WNiRh2 [Pmmn] by r²SCAN => mean Bader effective charge QB of W 1.06 e, mean Bader effective charge QB of Ni -0.08 e, mean Bader effective charge QB of Rh -0.49 e
gadolinium rhodium silicide GdRh₂Si₂ [I4/mmm, #139] by r²SCAN => mean Bader effective charge QB of Gd 1.63 e, mean Bader effective charge QB of Rh -1.04 e, mean Bader effective charge QB of Si 0.22 e
sodium cobalt oxide Na₄CoO₄ [P1̄, #2] by r2SCAN+U => mean Bader effective charge QB of Na 0.86 e, mean Bader effective charge QB of Co 1.67 e, mean Bader effective charge QB of O -1.28 e
K2BaCu(NO2)6 [Fmmm] by r2SCAN+U => mean Bader effective charge QB of K 0.93 e, mean Bader effective charge QB of Ba 1.66 e, mean Bader effective charge QB of Cu 1.08 e, mean Bader effective charge QB of N 0.47 e, mean Bader effective charge QB of O -0.62 e
Ca-Ag-Zn compound Ca₂AgZn [P4/mmm, #123] by r²SCAN => mean Bader effective charge QB of Ca 1.31 e, mean Bader effective charge QB of Ag -1.39 e, mean Bader effective charge QB of Zn -1.24 e
La₂ZrIrP₂O₂ [P4̄m2, #115] by r²SCAN => mean Bader effective charge QB of La 2.02 e, mean Bader effective charge QB of Zr 1.72 e, mean Bader effective charge QB of Ir -0.85 e, mean Bader effective charge QB of P -1.10 e, mean Bader effective charge QB of O -1.35 e
iron protactinium tungsten oxide Fe₂PaWO₈ [I4̄m2, #119] by r2SCAN+U => mean Bader effective charge QB of Fe 1.64 e, mean Bader effective charge QB of Pa 3.01 e, mean Bader effective charge QB of W 3.24 e, mean Bader effective charge QB of O -1.19 e
Nb-Cr-Ru compound Nb₃CrRu₂ [Cmmm, #65] by r²SCAN => mean Bader effective charge QB of Nb 0.91 e, mean Bader effective charge QB of Cr -0.21 e, mean Bader effective charge QB of Ru -1.26 e
silver antimonide Ag₁₁Sb₃ [Amm2, #38] by r²SCAN => mean Bader effective charge QB of Ag 0.01 e, mean Bader effective charge QB of Sb -0.05 e
C₁₀H₆N₂O₄S₂ [P2₁/c, #14] by r2SCAN+rVV10 => mean Bader effective charge QB of C 0.62 e, mean Bader effective charge QB of H 0.07 e, mean Bader effective charge QB of O -1.20 e, mean Bader effective charge QB of N -1.30 e, mean Bader effective charge QB of S 0.36 e
Ba2SiAsP [Pmmn] by r2SCAN+rVV10 => mean Bader effective charge QB of Ba 1.29 e, mean Bader effective charge QB of Si 0.26 e, mean Bader effective charge QB of As -1.50 e, mean Bader effective charge QB of P -1.34 e
HoAl3 [R-3m] by r²SCAN => mean Bader effective charge QB of Ho 1.15 e, mean Bader effective charge QB of Al -0.38 e
Ca2Mg2PuN4 [C2/m] by r²SCAN => mean Bader effective charge QB of Ca 1.45 e, mean Bader effective charge QB of Mg 1.65 e, mean Bader effective charge QB of Pu 1.98 e, mean Bader effective charge QB of N -2.04 e
palladium antimonide Pd₂Sb [Cmc2₁, #36] by r²SCAN => mean Bader effective charge QB of Pd -0.26 e, mean Bader effective charge QB of Sb 0.53 e
Sr-Ni-Bi compound Sr₅Ni₂Bi [I4/mcm, #140] by r²SCAN => mean Bader effective charge QB of Sr 1.15 e, mean Bader effective charge QB of Ni -1.79 e, mean Bader effective charge QB of Bi -2.20 e
calcium bismuth oxide CaBi₂O₄ [Pnma, #62] by r²SCAN => mean Bader effective charge QB of Ca 1.59 e, mean Bader effective charge QB of Bi 1.82 e, mean Bader effective charge QB of O -1.31 e
Zr2TiNiPd3As4 [Pm] by r²SCAN => mean Bader effective charge QB of Zr 1.69 e, mean Bader effective charge QB of Ti 1.43 e, mean Bader effective charge QB of Ni -0.13 e, mean Bader effective charge QB of Pd -0.43 e, mean Bader effective charge QB of As -0.85 e
cesium aluminum arsenide Cs₆AlAs₃ [P2₁/m, #11] by r2SCAN+rVV10 => mean Bader effective charge QB of Cs 0.67 e, mean Bader effective charge QB of Al 1.72 e, mean Bader effective charge QB of As -1.90 e
potassium iron zirconium selenide KFeZrSe₃ [P2₁/m, #11] by r2SCAN+rVV10 => mean Bader effective charge QB of K 0.82 e, mean Bader effective charge QB of Fe 0.58 e, mean Bader effective charge QB of Zr 1.91 e, mean Bader effective charge QB of Se -1.10 e
Sr-Al-Sn compound Sr₅Al₅Sn [P6̄m2, #187] by r²SCAN => mean Bader effective charge QB of Sr 1.25 e, mean Bader effective charge QB of Al -0.78 e, mean Bader effective charge QB of Sn -2.35 e
HgGaSeCl [P3m1, #156] by r2SCAN+rVV10 => mean Bader effective charge QB of Hg 0.03 e, mean Bader effective charge QB of Ga 1.23 e, mean Bader effective charge QB of Se -0.70 e, mean Bader effective charge QB of Cl -0.56 e
thallium scandium neptunium telluride Tl₄Sc₃NpTe₈ [R3̄m, #166] by r2SCAN+rVV10 => mean Bader effective charge QB of Tl 0.49 e, mean Bader effective charge QB of Sc 1.69 e, mean Bader effective charge QB of Np 1.62 e, mean Bader effective charge QB of Te -1.08 e
barium strontium platinum silicide BaSrPtSi [R3m, #160] by r2SCAN+rVV10 => mean Bader effective charge QB of Ba 0.95 e, mean Bader effective charge QB of Sr 0.90 e, mean Bader effective charge QB of Pt -1.69 e, mean Bader effective charge QB of Si -0.16 e
Sr₆PoSe₅ [C2/m, #12] by r2SCAN+rVV10 => mean Bader effective charge QB of Sr 1.50 e, mean Bader effective charge QB of Po -1.41 e, mean Bader effective charge QB of Se -1.51 e